Simulation summary

* sulfur dioxide (No. 41): r2SCAN+rVV10 G 6 GPa, elastic modulus 16 GPa